First-principles data

formula	space group	lab value	theory	cohesive energy by diffusion Monte Carlo [eV per atom]
Ba3Sb2O	Pbam	-	diffusion Monte Carlo on cohesion (with LDA's fixed nodes)	4.01
Sr2(O2)F2	C2/m	-	diffusion Monte Carlo on cohesion (with LDA's fixed nodes)	4.91
NaBO2	R-3c	-	diffusion Monte Carlo on cohesion (with LDA's fixed nodes)	5.65
KC3O5N4H	P-1	-	diffusion Monte Carlo on cohesion (with LDA's fixed nodes)	4.38
MgBeTe2	I-42d	-	diffusion Monte Carlo on cohesion (with LDA's fixed nodes)	3.23
MgBeSe2	I-42d	-	diffusion Monte Carlo on cohesion (with LDA's fixed nodes)	3.72
Cs2ZrF6	P-3m1	-	diffusion Monte Carlo on cohesion (with LDA's fixed nodes)	5.076
BaTe2O6	Cmcm	-	diffusion Monte Carlo on cohesion (with LDA's fixed nodes)	4.05
alpha-cristobalite SiO2	P41212	cohesive energy 1855.3 kJ/mol (α-cristobalite, 298 K, enthalpy of atomisation from thermochemical data)	diffusion Monte Carlo on cohesion (with LDA's fixed nodes)	6.50
Sb3O4F	P21/c	-	diffusion Monte Carlo on cohesion (with LDA's fixed nodes)	4.03
Cs3Sb2Br9	P-3m1	-	diffusion Monte Carlo on cohesion (with LDA's fixed nodes)	2.80
Ca2H3I	P-3m1	-	diffusion Monte Carlo on cohesion (with LDA's fixed nodes)	2.97
SrAs2S4	P1	-	diffusion Monte Carlo on cohesion (with LDA's fixed nodes)	3.50
CsSbO2	C2/c	-	diffusion Monte Carlo on cohesion (with LDA's fixed nodes)	3.89
Ca2MgO3	P-3m1	-	diffusion Monte Carlo on cohesion (with LDA's fixed nodes)	5.28
CaIrO3-type NaMgF3	-	-	diffusion Monte Carlo on cohesion (with LDA's fixed nodes)	4.54